* amorphous phase of In-Ga-Zn-O with 3:2:1 cation stoichiometry, O atom (bonded to 1 In, 1 Ga and 1 Zn at 1.82 to 2.06 Å), quenched structure 7, no defects: LAK on r2SCAN geometries (remark: such values missed their lab check; a learned potential made the glass) C_Q (e²qQ/h) of ¹⁷O 3.42 MHz
* amorphous GaZnO_x (Ga/Zn = 2/1), O atom (bonded to 2 Ga and 1 Zn; 2.95 Å from the defect) at an O vacancy (charge 0; the missing O was bonded to 2 Ga and 1 Zn; nearest metals Ga at 1.5 Å, Ga at 1.7 Å, Zn at 2.6 Å, Zn at 3.2 Å and Ga at 3.6 Å): HSE06 on r2SCAN geometries (remark: such values missed their lab check; a learned potential made the glass) C_Q (e²qQ/h) of ¹⁷O 5.91 MHz
* amorphous GaZnO_x (Ga/Zn = 1/2), O atom (bonded to 1 Ga and 3 Zn; 3.16 Å from the defect) at an O vacancy with one H 2.8 Å away (charge -1; as H on metal; the missing O was bonded to 3 Ga; the metals nearest to the vacant site are Ga at 1.5 Å, Ga at 1.6 Å, Ga at 2.5 Å, Zn at 3.3 Å and Zn at 3.7 Å): HSE06 on r2SCAN geometries (remark: such values missed their lab check; a learned potential made the glass; metals trap two of the electrons, and in HSE06 such forms are almost never as stable as charge +1) C_Q (e²qQ/h) of ¹⁷O -1.78 MHz
* amorphous GaZnO_x (Ga/Zn = 1/5), O atom (bonded to 4 Zn; 3.82 Å from the defect) at an O vacancy (charge +2; the missing O was bonded to 4 Zn; nearest metals Zn at 2.1 Å, Zn at 2.6 Å, Zn at 2.7 Å, Zn at 2.8 Å and Zn at 3.4 Å): LAK on r2SCAN geometries (remark: such values missed their lab check; a learned potential made the glass) C_Q (e²qQ/h) of ¹⁷O -2.87 MHz
* amorphous phase of In-Ga-Zn-O with 1:1:4 cation stoichiometry, O atom (bonded to 1 Ga and 2 Zn at 1.83 to 1.96 Å) (the higher in coupling of 2 such), quenched structure 5, no defects: LAK on r2SCAN geometries (remark: such values missed their lab check; a learned potential made the glass) C_Q (e²qQ/h) of ¹⁷O 4.75 MHz
* amorphous InZnO_x (In/Zn = 1/3), O atom (bonded to 1 In and 3 Zn; 3.88 Å from the defect) at interstitial H (charge +1; as a hydroxyl; nearest metals Zn at 2.3 Å, In at 2.5 Å, In at 2.5 Å, In at 2.7 Å and In at 2.8 Å): HSE06 on r2SCAN geometries (remark: such values missed their lab check; a learned potential made the glass; the sign means little, as η is near 1) C_Q (e²qQ/h) of ¹⁷O -2.42 MHz
* amorphous In-Zn oxide (In:Zn = 5:1), O atom (bonded to 4 In; 3.11 Å from the defect) at interstitial H (charge -1; as a hydroxyl; nearest metals In at 2.5 Å, In at 2.5 Å, In at 2.6 Å, In at 2.9 Å and In at 2.9 Å): r2SCAN (remark: such values missed their lab check; a learned potential made the glass; the structure isn't a minimum in HSE06; it may ionize in a larger cell; metals trap two of the electrons, and in HSE06 such forms are almost never as stable as charge +1; includes a lasting rearrangement of the glass) C_Q (e²qQ/h) of ¹⁷O 2.43 MHz, quadrupolar asymmetry parameter η_Q 0.72
* amorphous InZnO_x (In/Zn = 1/2), O atom (bonded to 1 In and 3 Zn at 1.94 to 2.14 Å), quenched structure 5, no defects: r2SCAN with semicore states (remark: such values missed their lab check; a learned potential made the glass) C_Q (e²qQ/h) of ¹⁷O -1.25 MHz
* amorphous In-Zn oxide (In:Zn = 1:5), O atom (bonded to 4 Zn; 3.39 Å from the defect) at an O vacancy (charge 0; the missing O was bonded to 1 In and 3 Zn; nearest metals Zn at 1.7 Å, In at 1.8 Å, Zn at 2.1 Å, Zn at 2.2 Å and Zn at 3.2 Å): r2SCAN (remark: such values missed their lab check; a learned potential made the glass; includes a lasting rearrangement of the glass) C_Q (e²qQ/h) of ¹⁷O 0.98 MHz, quadrupolar asymmetry parameter η_Q 0.21
* amorphous InGaO_x (In/Ga = 1/5), O atom (bonded to 3 Ga; 2.77 Å from the defect) at an O vacancy holding one H (charge +1; as H on metal; the missing O was bonded to 3 Ga; nearest metals Ga at 1.7 Å, Ga at 2.1 Å, Ga at 2.2 Å, Ga at 3.4 Å and Ga at 3.6 Å): LAK on r2SCAN geometries (remark: such values missed their lab check; a learned potential made the glass; the structure isn't a minimum in HSE06) C_Q (e²qQ/h) of ¹⁷O 4.84 MHz
* amorphous InGaO_x (In/Ga = 2/1), O atom (bonded to 3 In and 1 Ga; 2.56 Å from the defect) at an O vacancy (charge 0; the missing O was bonded to 4 In; nearest metals In at 1.8 Å, In at 1.9 Å, In at 2.4 Å, In at 2.5 Å and Ga at 3.5 Å): HSE06 on r2SCAN geometries (remark: such values missed their lab check; a learned potential made the glass) C_Q (e²qQ/h) of ¹⁷O 2.58 MHz
* amorphous Ga-Zn oxide (Ga:Zn = 1:1), O atom (bonded to 2 Ga and 2 Zn; 3.04 Å from the defect) at interstitial H (charge -1; as H on metal; nearest metals Ga at 1.6 Å, Zn at 2.1 Å, Ga at 2.9 Å, Zn at 3.0 Å and Zn at 3.3 Å): r2SCAN (remark: such values missed their lab check; a learned potential made the glass; usually not the lowest form at this charge) C_Q (e²qQ/h) of ¹⁷O 2.78 MHz, quadrupolar asymmetry parameter η_Q 0.33
* amorphous InGaO_x (In/Ga = 1/2), O atom (of a hydroxyl; neighbours Ga at 1.87 Å (which has 4 O), Ga at 1.88 Å (4 O); H at 1.089 Å; 1.09 Å from the defect) at interstitial H (charge -1; as a hydroxyl; nearest metals Ga at 2.4 Å, Ga at 2.4 Å, Ga at 2.5 Å, Ga at 2.7 Å and In at 2.9 Å): HSE06 on r2SCAN geometries (remark: such values missed their lab check; a learned potential made the glass; metals trap two of the electrons, and in HSE06 such forms are almost never as stable as charge +1; includes a lasting rearrangement of the glass) C_Q (e²qQ/h) of ¹⁷O 5.61 MHz, quadrupolar asymmetry parameter η_Q 0.17
* amorphous phase of In-Ga-Zn-O with 1:2:1 cation stoichiometry, O atom (bonded to 1 In, 2 Ga and 1 Zn; 4.00 Å from the defect) at interstitial H (charge -1; as a hydroxyl; nearest metals Zn at 2.3 Å, Ga at 2.6 Å, In at 2.7 Å, In at 2.7 Å and In at 2.8 Å): HSE06 on r2SCAN geometries (remark: such values missed their lab check; a learned potential made the glass; metals trap two of the electrons, and in HSE06 such forms are almost never as stable as charge +1; includes a lasting rearrangement of the glass) C_Q (e²qQ/h) of ¹⁷O -2.74 MHz
* amorphous In-Ga-Zn oxide (In:Ga:Zn = 1:4:1), O atom (bonded to 1 In and 2 Ga; 2.69 Å from the defect) at an O vacancy holding one H (charge -1; as H on metal; the missing O was bonded to 3 Ga and 1 Zn; nearest metals Ga at 1.5 Å, Ga at 1.8 Å, Zn at 2.2 Å, Ga at 2.4 Å and Zn at 3.4 Å): r2SCAN (remark: such values missed their lab check; a learned potential made the glass; it may ionize in a larger cell; metals trap two of the electrons, and in HSE06 such forms are almost never as stable as charge +1) C_Q (e²qQ/h) of ¹⁷O 3.76 MHz, quadrupolar asymmetry parameter η_Q 0.87
* amorphous In-Ga-Zn oxide (In:Ga:Zn = 1:3:6), O atom (bonded to 4 Zn; 3.57 Å from the defect) at an O vacancy holding two H (charge 0; as two H on metals; the missing O was bonded to 3 In and 1 Zn; nearest metals Zn at 2.3 Å, In at 2.3 Å, In at 2.4 Å, In at 2.5 Å and In at 3.0 Å): LAK on r2SCAN geometries (remark: such values missed their lab check; a learned potential made the glass; the sign means little, as η is near 1) C_Q (e²qQ/h) of ¹⁷O -2.05 MHz
* amorphous phase of In-Ga-Zn-O with 2:2:1 cation stoichiometry, O atom (bonded to 3 In and 1 Ga; 3.31 Å from the defect) at interstitial H (charge -1; as a hydroxyl; nearest metals In at 2.6 Å, Ga at 2.7 Å, In at 2.8 Å, Ga at 2.8 Å and In at 2.8 Å): HSE06 on r2SCAN geometries (remark: such values missed their lab check; a learned potential made the glass; metals trap two of the electrons, and in HSE06 such forms are almost never as stable as charge +1; includes a lasting rearrangement of the glass) C_Q (e²qQ/h) of ¹⁷O 2.61 MHz
* amorphous GaZnO_x (Ga/Zn = 5/1), O atom (bonded to 3 Ga; 3.33 Å from the defect) at interstitial H (charge -1; as a hydroxyl; nearest metals Ga at 2.4 Å, Zn at 2.5 Å, Zn at 2.5 Å, Ga at 2.6 Å and Ga at 2.7 Å): r2SCAN (remark: such values missed their lab check; a learned potential made the glass; metals trap two of the electrons; includes a lasting rearrangement of the glass) C_Q (e²qQ/h) of ¹⁷O 6.49 MHz, quadrupolar asymmetry parameter η_Q 0.42
* amorphous In2O3, O atom (bonded to 4 In; 3.38 Å from the defect) at an O vacancy with one H 2.5 Å away (charge -1; as H on metal; the missing O was bonded to 3 In; the metals nearest to the vacant site are In at 1.7 Å, In at 2.0 Å, In at 2.5 Å, In at 3.3 Å and In at 4.0 Å): HSE06 on r2SCAN geometries (remark: such values missed their lab check; a learned potential made the glass; it may ionize in a larger cell; metals trap two of the electrons, and in HSE06 such forms are almost never as stable as charge +1) C_Q (e²qQ/h) of ¹⁷O 2.73 MHz
* amorphous In-Ga-Zn oxide (In:Ga:Zn = 10:1:1), O atom (bonded to 3 In and 1 Zn; 3.02 Å from the defect) at interstitial H (charge -1; as a hydroxyl; nearest metals In at 2.7 Å, In at 2.8 Å, Zn at 2.9 Å, In at 3.2 Å and In at 3.3 Å): LAK on r2SCAN geometries (remark: such values missed their lab check; a learned potential made the glass; it may ionize in a larger cell; metals trap two of the electrons, and in HSE06 such forms are almost never as stable as charge +1) C_Q (e²qQ/h) of ¹⁷O -1.21 MHz
* amorphous phase of In-Ga-Zn-O with 5:1:3 cation stoichiometry, O atom (bonded to 3 In and 1 Zn; 2.24 Å from the defect) at interstitial H (charge -1; as H on metal; nearest metals In at 1.8 Å, In at 2.0 Å, Zn at 2.5 Å, Zn at 2.7 Å and In at 2.9 Å): r2SCAN (remark: such values missed their lab check; a learned potential made the glass; usually not the lowest form at this charge) C_Q (e²qQ/h) of ¹⁷O 1.39 MHz, quadrupolar asymmetry parameter η_Q 0.71
* amorphous phase of In-Ga-Zn-O with 2:1:3 cation stoichiometry, O atom (bonded to 4 Zn; 3.52 Å from the defect) at an O vacancy (charge +2; the missing O was bonded to 1 In, 1 Ga and 2 Zn; nearest metals Zn at 2.2 Å, Ga at 2.3 Å, Zn at 2.4 Å, In at 2.6 Å and Zn at 3.4 Å): LAK on r2SCAN geometries (remark: such values missed their lab check; a learned potential made the glass) C_Q (e²qQ/h) of ¹⁷O -2.59 MHz
* amorphous InGaO_x (In/Ga = 3/1), O atom (bonded to 1 In and 2 Ga at 1.84 to 2.17 Å), quenched structure 7, no defects: LAK on r2SCAN geometries (remark: such values missed their lab check; a learned potential made the glass) C_Q (e²qQ/h) of ¹⁷O 5.37 MHz
* amorphous In-Ga-Zn oxide (In:Ga:Zn = 5:1:6), O atom (bonded to 2 Ga and 1 Zn; 1.93 Å from the defect) at interstitial H (charge -1; as a hydroxyl; nearest metals Zn at 2.6 Å, In at 2.7 Å, Ga at 2.8 Å, In at 2.9 Å and In at 2.9 Å): HSE06 on r2SCAN geometries (remark: such values missed their lab check; a learned potential made the glass; it may ionize in a larger cell; metals trap two of the electrons, and in HSE06 such forms are almost never as stable as charge +1) C_Q (e²qQ/h) of ¹⁷O 5.01 MHz